Si(110), with one H on each top Si atom, etch step (*Si)(*SiH)2SiH + I(g) → (*Si)(*SiH)2Si• + HI(g) (I• taking H), 1.25 nm² cell by HSE06-D3(BJ)//r²SCAN+rVV10 with a CCSD(T) cluster correction (remark: not checked against measurements; without the halogen atom's spin-orbit coupling) -> adsorption energy before reaction (negative if bound) -0.30 eV, reaction energy (from the separated reactants to the separated products) 0.17 eV